1. monoclinic SrNb₂O₆(010)/tetragonal CuInS₂(110): r²SCAN+rVV10 work of separation 0.542 J m⁻², minimum interfacial distance 2.19 angstrom, dipole-induced potential shift at the interface -1.29 eV
2. tetragonal Pb₂ZrTiO₆(110) [perovskite (100)]/cubic MgS(100): r²SCAN+rVV10 work of separation 0.774 J m⁻², minimum interfacial distance 2.12 angstrom, dipole-induced potential shift at the interface -0.619 eV
3. rock salt-type NaCl(001) covered by Fe(110): r²SCAN+rVV10 (remark: this method failed a lab check: a work of adhesion's change between two substrates) work of separation 0.470 J m⁻², work of adhesion (capped at twice the metal surface energy) 0.473 J m⁻², equilibrium contact angle 146 degrees
4. orthorhombic Ru₄Si₃(001)/hexagonal V₂AlC(0001), coincidence cell 2: r²SCAN+rVV10 work of separation 5.05 J m⁻², minimum interfacial distance 2.39 angstrom, contact potential difference (CPD) -0.328 eV
5. Pm-3m Pd3Sn(110) on P63/mmc ZrNi3(10-10): r²SCAN+rVV10 work of separation 3.43 J m⁻², minimum interfacial distance 2.33 angstrom, contact potential difference (CPD) -0.575 eV
6. Immm V3B4(001) on Fm-3m Cu(110), fit 3: r²SCAN+rVV10 work of separation 3.93 J m⁻², minimum interfacial distance 2.12 angstrom, contact potential difference (CPD) -0.502 eV
7. fcc Cu(111)/A-Nd₂O₃(0001): r²SCAN+rVV10 (remark: this method failed a lab check: work of separation) work of separation 0.980 J m⁻²
8. body-centered cubic Li(100)/cubic Laves phase MgCu₂(100), coincidence cell 4: r²SCAN+rVV10 work of separation 1.91 J m⁻², minimum interfacial distance 2.45 angstrom, contact potential difference (CPD) -1.24 eV
9. cubic PtAl(110)/face-centered cubic Au(110), coincidence cell 2: r²SCAN+rVV10 work of separation 2.95 J m⁻², minimum interfacial distance 2.54 angstrom, contact potential difference (CPD) -0.316 eV
10. cubic CaO(100)/orthorhombic BaMgF₄(010): r²SCAN+rVV10 work of separation 0.520 J m⁻², minimum interfacial distance 2.37 angstrom, dipole-induced potential shift at the interface -0.273 eV
11. TiO₂(101) [I4₁/amd]/B3 AlSb(110): r²SCAN+rVV10 work of separation 0.855 J m⁻², minimum interfacial distance 1.75 angstrom, dipole-induced potential shift at the interface 0.670 eV
12. tetragonal AcOBr(001)/tetragonal AlInAs₂(001) [zincblende (100)]: r²SCAN+rVV10 work of separation 0.404 J m⁻², minimum interfacial distance 3.09 angstrom, dipole-induced potential shift at the interface -0.179 eV
13. triclinic Bi₄O₇(010)/wurtz-stannite AgCd₂GaS₄(010): r²SCAN+rVV10 work of separation 0.742 J m⁻², minimum interfacial distance 2.24 angstrom, dipole-induced potential shift at the interface -2.16 eV
14. Pnma CaZrO3(010) on Fd-3m Si(110): r²SCAN+rVV10 work of separation 1.62 J m⁻², minimum interfacial distance 1.73 angstrom, dipole-induced potential shift at the interface -2.13 eV
15. cubic Nb₃Ge(100)/fcc Cu(100): r²SCAN+rVV10 work of separation 3.57 J m⁻², minimum interfacial distance 2.53 angstrom, contact potential difference (CPD) -0.569 eV
16. tetragonal Bi₂O₂Se(112)/orthorhombic GeS(100): r²SCAN+rVV10 work of separation 0.432 J m⁻², minimum interfacial distance 2.96 angstrom, dipole-induced potential shift at the interface -0.237 eV
17. hexagonal InN(10-10)/stannite-type Ag₂ZnSnS₄(001): r²SCAN+rVV10 work of separation 0.986 J m⁻², minimum interfacial distance 2.15 angstrom, dipole-induced potential shift at the interface -0.0308 eV
18. face-centered cubic Pb(110)/orthorhombic CaCl₂(010): r²SCAN+rVV10 (remark: this method failed a lab check: work of separation) work of separation 0.198 J m⁻²
19. rhombohedral MgPdF₆(01-12)/hexagonal ZnO(10-10): r²SCAN+rVV10 work of separation 0.725 J m⁻², minimum interfacial distance 1.98 angstrom, dipole-induced potential shift at the interface 1.26 eV
20. monoclinic NbAs₂(20-1)/orthorhombic TiSi(001): r²SCAN+rVV10 work of separation 2.08 J m⁻², minimum interfacial distance 2.34 angstrom, contact potential difference (CPD) 1.02 eV
21. orthorhombic Ru₄Si₃(001)/face-centered cubic Au(111): r²SCAN+rVV10 work of separation 2.80 J m⁻², minimum interfacial distance 2.48 angstrom, contact potential difference (CPD) -0.689 eV
22. trigonal Ta₂C(0001)/hexagonal Mg(0001): r²SCAN+rVV10 work of separation 3.36 J m⁻², minimum interfacial distance 3.02 angstrom, contact potential difference (CPD) 1.16 eV
23. hexagonal Mg(0001)/tetragonal TaP(103): r²SCAN+rVV10 work of separation 1.69 J m⁻², minimum interfacial distance 2.46 angstrom, contact potential difference (CPD) -1.11 eV
24. I4/mmm Sr2ZnN2(110) on R-3c Al2O3(01-12): r²SCAN+rVV10 work of separation 1.30 J m⁻², minimum interfacial distance 2.03 angstrom, dipole-induced potential shift at the interface -2.07 eV
25. tetragonal WSi₂(001)/orthorhombic YGe(010), coincidence cell 3: r²SCAN+rVV10 work of separation 2.48 J m⁻², minimum interfacial distance 2.35 angstrom, contact potential difference (CPD) 0.203 eV
26. monoclinic SrBi₂O₄(100)/orthorhombic SnS(100): r²SCAN+rVV10 work of separation 0.321 J m⁻², minimum interfacial distance 3.57 angstrom, dipole-induced potential shift at the interface -0.259 eV
27. hexagonal CuScO₂(11-22)/tetragonal AgAlS₂(101), coincidence cell 2: r²SCAN+rVV10 work of separation 1.82 J m⁻², minimum interfacial distance 1.75 angstrom, dipole-induced potential shift at the interface -1.88 eV
28. hexagonal SrPd₅(10-10)/defect chalcopyrite ZnAl₂Se₄(100): r²SCAN+rVV10 (remark: this method failed a lab check: work of separation) work of separation 1.63 J m⁻²
29. anti-CdI2-type Ta₂C(01−12) covered by Ta(110): r²SCAN+rVV10 work of separation 4.22 J m⁻², work of adhesion (capped at twice the metal surface energy) 4.22 J m⁻², equilibrium contact angle 61.5 degrees, interface spacing 1.95 angstrom
30. P2/c InNbO4(110) on F-43m ZnS(110): r²SCAN+rVV10 work of separation 1.12 J m⁻², minimum interfacial distance 2.03 angstrom, dipole-induced potential shift at the interface -0.588 eV
31. face-centered cubic Pt(100)/tetragonal Cu₂HgGeS₄(001): r²SCAN+rVV10 (remark: this method failed a lab check: work of separation) work of separation 1.79 J m⁻²
32. trigonal B₂O₃(01-11)/orthorhombic BaMgF₄(010): r²SCAN+rVV10 work of separation 0.469 J m⁻², minimum interfacial distance 1.51 angstrom, dipole-induced potential shift at the interface 0.987 eV